DFT results

We ran HSE on interstitial O near the Al2O3/GaN(0001) interface (3.8 Å into a-Al2O3 from interface 1, Ga-face GaN(0001)/a-Al2O3, bonded to 2 Al + 1 O for q = 0, to 3 Al for q = -2) (remark: one site in one model; this method missed its lab check) and found that its isotropic O-17 hyperfine coupling of the atom with the most spin (charge state -1) is -84.7 MHz.
We ran HSE on interstitial O atom in the vicinity of the a-SiO2/a-InGaZnO4 interface (1.8 Å into the amorphous InGaZnO4 from interface 1, bonded to 1 In + 1 Si + 1 Zn at charge +2, bonded to 1 In + 1 Si + 1 Zn at charge -2) (remark: one site in one model; the defect moves or rebonds away from this site; this method missed its lab check) and found that its isotropic O-17 hyperfine coupling of the atom with the most spin (charge state +1) is -49.5 MHz.
When Zn on Hf's site near the interface of amorphous HfO2 on amorphous In3GaZn2O8 (1.7 Å into the amorphous HfO2 from interface 2, at a site bonded to 6 O) is calculated with HSE (remark: one site in one model; this method missed its lab check), the isotropic O-17 hyperfine coupling of the atom with the most spin (charge state +1) is -46.3 MHz.
When the O interstitial at SiO2/4H-SiC interfaces on the two polar faces (3.1 Å into the amorphous SiO2 from interface 1, the Si face, (0001), of 4H-SiC against SiO2, bonded to 1 O + 1 Si at charge 0, bonded to 2 Si at charge -2) is calculated with HSE (remark: one site in one model; this method missed its lab check), the isotropic O-17 hyperfine coupling of the atom with the most spin (charge state -1) is -18.2 MHz.